A surface O atom (bonded to 3 Ti, and to Ga of the adsorbate; level with the adsorbate-free surface's top heavy atom) beside intact adsorbed GaEt3 on TiN(111), with a full layer of O in the places of the next N, and H on one O in three (coverage 1.08 per nm²) was studied in r²SCAN+rVV10 (remark: an idealized termination), where its shortest bond length O-Ti equals 2.04 Å, its longest bond length O-Ti equals 2.05 Å and its bond length O-Ga (to the adsorbate) equals 2.15 Å.
A surface O atom (bonded to 2 Ti, and to Hf of the adsorbate; 0.9 Å below the adsorbate-free surface's top heavy atom) beside reacted Hf(NMe2)4 (turned into C8H25HfN4 (with H from the slab, on O and Ti)) on hydroxylated anatase TiO$_2$(001) at a terminal OH coverage of 4.7 nm⁻² (θ = 0.78 nm⁻²) was studied in r²SCAN+rVV10 (remark: the real surface's full reconstruction is left out; other products may be lower), where its shortest bond length O-Ti equals 1.80 Å, its longest bond length O-Ti equals 1.97 Å and its bond length O-Hf (to the adsorbate) equals 2.19 Å.